compound & system & theory & nearest-neighbour O–Ru spacing (minimum) [Å] & O solute Bader net charge [e] & atomic volume of the O solute (Voronoi) [Å³] \\
\hline
interstitial O at the asymmetric 77° grain boundary (9 -5 -4 -3)/(-3 8 -5 -7) in hcp Ru & site ranked 3 of 116 from the most stable by a learned potential, 1.09 solute atoms per nm² & r2SCAN & 2.04 & -0.99 & 13.2 \\